Computed values

Within DFT-HSE06, the neutral point defect V_As (site 2 of 3) in Sr2AgCu3As4 in #115 (30-atom cell, from the pure elements) (remark: doubtful: it includes the strain energy of another functional's geometry) is found to have a formation energy of 0.43 eV. Within DFT-HSE06, the neutral point defect V_F in Cs2MnF2Cl4 in #139 (36-atom cell, from the pure elements) (remark: doubtful: it includes the strain energy of another functional's geometry) is found to have a formation energy of 2.18 eV. Within SevenNet-l3i5 (machine-learned potential), a neutral Br vacancy (site 2 of 2) in Tl2PdClBr3 in Amm2 (28-atom cell, from the pure elements) is found to have a formation energy of 1.36 eV. The neutral point defect Ga_In (site 2 of 3) in ScIn6GaN8 in #12 (32-atom cell, from the pure elements) was studied in DFT-PBEsol, where its formation energy equals -0.30 eV. The neutral point defect V_Sn (site 7 of 7) in Sn7Ge4Si in #156 (36-atom cell, from the pure elements) was studied in DFT-HSE06 (remark: doubtful: it includes the strain energy of another functional's geometry), where its formation energy equals 3.14 eV. Within MACE-MPA-0 (machine-learned potential), the neutral point defect V_Sn in a sheet of SnZnTe2 (36-atom cell, from the pure elements) is found to have a formation energy of 0.73 eV. The neutral point defect La_i in BaLaTe2 in #194 (32-atom cell, from the pure elements) was studied in PET-OMAD-S (machine-learned potential), where its formation energy equals 2.27 eV. Within DFT-PBEsol, the neutral point defect Zr_Mo (site 1 of 3) in Zr2TiMo3N6 in #149 (36-atom cell, from the pure elements) is found to have a formation energy of -1.75 eV.